Simulation summary

Al₅Ga₇C₃ (space group P1); GGA-PBE (remark: doubtful); ΔE_mix vs. R3̄m Ga₄C and R3̄m Al₄C: -0.706 meV atom⁻¹